DFT results

At the HSE06 level, a vacancy of Ge next to a vacancy of Si in zinc-blende SiGe (space group F-43m) (an ordered alloy, charge -3, spin 1/2, about C1 symmetry, nucleus: Ge with 3 Si at 2.42 to 2.44 Å, with the most spin) (remark: sensitive to the k-mesh; the isotropic part lacks core polarization) shows a ⁷³Ge Fermi contact hyperfine interaction of -217 MHz and a ⁷³Ge dipolar hyperfine constant T (A∥ = a_iso + 2T) of -12.5 MHz.
At the PBEsol on HSE06 geometries level, a vacancy of Ge in α-quartz GeO2 (space group P3121) (charge -1, spin 1/2, about C1 symmetry, nucleus: Ge with 4 O at 1.74 to 1.77 Å, 1.77 Å from the atom with the most spin) (remark: this charge is never the stable one; another electronic state than HSE06's; the isotropic part lacks core polarization) shows a ⁷³Ge Fermi contact hyperfine interaction of 25.1 MHz and a ⁷³Ge dipolar hyperfine constant T (A∥ = a_iso + 2T) of 0.11 MHz.
According to DD-PBE0 on HSE06 geometries, a vacancy of Ge next to a vacancy of Ge in diamond-cubic Ge (space group Fd-3m) (at the measured lattice, charge -3, spin 1/2, about C1 symmetry, nucleus: Ge with 3 Ge at 2.50 to 2.52 Å, 5.36 Å from the atom with the most spin) (remark: probably depends on the cell's size; sensitive to the k-mesh; the isotropic part lacks core polarization) has a ⁷³Ge Fermi contact hyperfine interaction of -59.5 MHz and a ⁷³Ge dipolar hyperfine constant T (A∥ = a_iso + 2T) of -1.20 MHz.
According to PBEsol on HSE06 geometries, the F interstitial adjacent to a Ge substitutional on Si (F_i–Ge_Si) in alpha-quartz silica (space group P3_221) (charge 0, spin 1/2, about C1 symmetry, nucleus: Ge with 4 O at 1.72 to 1.97 Å and 1 F at 1.82 Å, part of the defect, 1.97 Å from the atom with the most spin) (remark: HSE06, which gave the structure, may spread the hole too far; the isotropic part lacks core polarization) has a ⁷³Ge Fermi contact hyperfine interaction of 9.54 MHz and a ⁷³Ge dipolar hyperfine constant T (A∥ = a_iso + 2T) of 0.30 MHz.